Computed values

At the DFT-PBE level, KCuH3 [Pm-3m] shows a bulk modulus B of 55 GPa.